DFT results

| Crystal | Space group | Case | Method | Remark | Result |
|---|---|---|---|---|---|
| (CH3)2NNH2* → N(CH3)2* + NH2* on Ir(111) precovered with 7.8 Cl atoms/nm² | - | 1.03 nm² cell | harmonic transition-state theory on r2SCAN+rVV10//rev-vdW-DF2 | the same calculation in rev-vdW-DF2 missed its lab check on clean surfaces' barriers; the barrier may be too high, as the path starts above the reactants' lowest state; the saddle has no imaginary mode on a rigid slab; the layer rearranges into a higher form than its reference, and a lower one may exist; the search may have missed a lower arrangement of the layer; any barrier to entering the layer is left out; may be too fast, as any rise to the separated fragments isn't counted | log₁₀ of the reaction probability per gas-surface collision at 300 °C, without blocking by the layer -6.6 |
| monoclinic (P21/c) HfO$_2$ with Y on 3.12% of cation sites and H on 1.56% of anion sites | - | unstressed, disorder represented by a single Hf$_{31}$YO$_{63}$H quasirandom cell | r2SCAN+rVV10 | - | monoclinic angle 99.3 degrees; volume per cation site 34.41 Å³ |
| dissociation of H from adsorbed BH$_2$OC(CF$_3$)(CHC(CF$_3$)(O)), leaving BHOC(CF$_3$)(CHC(CF$_3$)(O))* with H* also adsorbed, at Cu(111) | - | - | optB88-vdW//rev-vdW-DF2 | the same calculation in rev-vdW-DF2 missed its lab check; a lower, chelated state may have been missed | activation energy from the adsorbed reactant 0.53 eV |
| amorphous In-Ga oxide (In:Ga = 1:2) | - | O atom (neighbours Ga at 1.85 Å (which has 4 O), Ga at 1.93 Å (5 O), Ga at 1.93 Å (5 O); 3.09 Å from the defect) at an O vacancy (charge 0; the missing O was bonded to 3 Ga; nearest metals Ga at 1.6 Å, Ga at 1.7 Å, Ga at 2.3 Å, Ga at 2.9 Å and Ga at 3.1 Å), 1 eV broadening, energy scale calibrated to ZnO's measured peak | LAK with a full core hole on r2SCAN geometries | not checked against measurements; a learned potential made the glass | O K-edge absorption intensity at the top of peak 1 of 3 (as a cross section) 1.00 Mb; O K-edge XAS peak cross-section (peak 2 of 3) 0.58 Mb; O K-edge NEXAFS cross section at the 3rd of 3 maxima 0.48 Mb |
| C-type yttrium oxide | - | H–H defect pair (H$_{i}$–H$_{i}$), charge -1, spin 1/2, about C3 symmetry, nucleus: Y with 6 O at 2.29 Å and 1 H at 2.49 Å, 2.49 Å from the atom with the most spin | r2SCAN on HSE06 geometries | this charge is never the stable one | Voronoi spin population of the atom 0.001 electrons |
| Si–N bond cleavage by aqueous OH⁻ in the silicon nitride cluster model SiF$_3$-N(SiH$_3$)$_2$ | - | associative pathway, 4 additional explicit waters, etchant concentration 1 mol/L | ωB97M-V/SMD//B3LYP-D4 | this method missed its lab check; ωB97M-V's Si-N barriers are far below those from measured etch rates | activation free energy at 25 °C (largest rise from the reactants or any earlier minimum) 81.9 kJ mol⁻¹; log₁₀(k$_{TST}$/s⁻¹) per bond (25 °C, [etchant] = 1 M) -1.6 |
| NiAl (CsCl prototype) with Ni replaced by Mn at the Σ5 [001](210) STGB | - | segregant areal density 1.36 nm^-2 | LDA + Landauer transport | the same calculation in r2SCAN missed its lab check on pure metals' clean boundaries; what a magnetic solute adds depends strongly on the functional; may not be converged | additional specific resistance due to the solute 0.142 fΩ m²; specific resistance 0.916 fΩ m²; mean electron reflectivity 48.4 %; G/A (Landauer) 0.5285 ×10¹⁵ S/m² |
| Pt(111)/Pca2_1-Hf$_{0.5}$Zr$_{0.5}$O$_2$(111)/Pt(111) junction in short circuit | - | 6 cation planes thick, ordered alloy, fcc Pt strained to fit the film, abrupt single-domain model, polarization counted from cubic fluorite, with W in place of all the outermost cations and 1 O added for each outermost cation at its top interface | PBEsol on r2SCAN+rVV10 geometries | not checked against measurements; an electrode reconstructed; sensitive to spin; such voltages were far off in lab checks, mostly with the wrong sign | built-in bias V$_{bi}$ (TE minus BE electron barrier, D = 0) -0.29 V |
| HfZrO$_4$ (HZO) | #7 | W–Al defect pair (W$_{Hf}$–Al$_{Hf}$), polar orthorhombic phase, Hf and Zr in alternate (001) planes, charge +1, atom: Al with 6 O at 1.89 to 2.14 Å, part of the defect | PBEsol ΔSCF on r2SCAN geometries | such values missed their lab check, which had only other elements | Al 2p core-level shift with respect to Al_Hf in the -1 charge state 0.08 eV |
| a-Si$_3$N$_4$ with 4.3 NH$_2$/nm² and 4.3 NH/nm² | - | etch step (*N)SiF3 + HCl(g) → *NH + SiClF3(g) (HCl breaking the last Si-N back bond; once the site has reacted with 2 HF), Si site, reactant r(Si-F) = 1.57, 1.58, 1.59 Å and r(Si-N) = 1.68 Å, rupture of the 1.68 Å bond, A$_{cell}$ = 1.16 nm² | RPBE//r2SCAN+rVV10 | not checked against measurements; its edge-sharing tetrahedra may be unusually reactive; one patch of a glass that a learned potential made; one site of one small amorphous model; the reference surface relaxed to a lower form; the surface is metastable, as it has a lower form | reaction energy from separated reactants to separated products -0.61 eV; reaction energy from separated reactants to adsorbed products -0.21 eV |
| amorphous In-Ga-Zn-O (In:Ga:Zn = 2:1:3) | - | O atom (bonded to 1 In, 1 Ga and 2 Zn; 2.62 Å from the defect) at interstitial H (charge -1; as H on metal; nearest metals Zn at 1.6 Å, Zn at 1.7 Å, Zn at 2.8 Å, Zn at 2.8 Å and Ga at 3.0 Å) | LAK on r2SCAN geometries | such values missed their lab check; a learned potential made the glass; usually not the lowest form at this charge | ¹⁷O quadrupolar coupling constant C_Q 1.94 MHz |
| zinc-blende ZnS(110), with one H2S for each top Zn, a third of them split into SH and H | - | etch step *Zn + *SH + HI(g) → *Zn-I + H2S(g) (HI turning SH into H2S), 1.22 nm² cell | r2SCAN+rVV10 | - | zero-point energy correction to the reaction energy, from separated reactants to separated products 0.02 eV |